Compound & Space group & Theory & Remark & E$_{form}$ [eV per atom] \\
\hline
AlZn$_{2}$Ca$_{4}$ & R$\bar{3}$m & LDA & doubtful: it includes the strain energy of another functional's geometry & -0.15 \\
Cu$_{2}$V & P6/mmm & SevenNet-0 (machine-learned potential) & - & 0.05 \\